Computed values

Task: estimate the r²SCAN result for the recoil ejection of HfCl from the surface of a-HfO2 with OH at 6.7 per nm², then chlorine-substituted (Cl for OH, 6.7 per nm²) (kick along the outward normal to the group HfCl as a whole, which has 2 Hf-O and 3 Hf-Cl bonds to the surface and whose Hf lies 2.37 Å below the highest atom, 1.19 nm² cell at 0 K) (remark: not checked against measurements; a learned potential made the glass).
Answer: energy cost of removing a neutral HfCl group with both fragment and surface held rigid 17.80 eV